Computed values

Pd₃Te₄ [R3̄m, #166]
functional: r²SCAN+rVV10
electronic density of states N(EF) with SO coupling: 0.40 per eV per atom